{"compound": "InAl2GaP3Sb", "space_group": "Ima2, no. 46", "method": "r²SCAN", "hole mass (harmonic mean over directions) [m_e]": 0.243, "energy relative to the Pm order [meV/atom]": -5.399}
{"compound": "Sr2ScAuO6", "space_group": "Fm-3m, no. 225", "system": "at 3 GPa", "method": "HSE", "remark": "doubtful", "hole mass (harmonic mean over directions) [m_e]": 2.479}
{"compound": "BaPbSn2O6", "space_group": "Amm2, no. 38", "system": "+1% biaxial strain in the (001) plane", "method": "AM05", "hole mass (harmonic mean over directions) [m_e]": 1.385, "energy relative to the unstrained cell [meV/atom]": 2.073, "mean in-plane stress, positive in tension [GPa]": 2.584}
{"compound": "NiN4H6O4", "space_group": "C2/m, no. 12", "system": "at 4 GPa", "method": "GAM", "remark": "doubtful", "hole mass (harmonic mean over directions) [m_e]": 7.718}
{"compound": "Ca2MgSi2Se7", "space_group": "P-42_1m, no. 113", "method": "r²SCAN", "hole mass (harmonic mean over directions) [m_e]": 2.753, "median energy of the optical transitions [eV]": 6.133}
{"compound": "C12H18Cd2Cl4N6S2", "space_group": "P-1", "method": "OFR2", "remark": "doubtful", "hole mass (harmonic mean over directions) [m_e]": 5.762}
{"compound": "Al3InS4F4", "space_group": "P3m1, no. 156", "method": "r2SCAN+rVV10", "hole mass (harmonic mean over directions) [m_e]": 2.160}
{"compound": "K2HfBr5I", "space_group": "I4mm, no. 107", "method": "LDA", "hole mass (harmonic mean over directions) [m_e]": 0.841}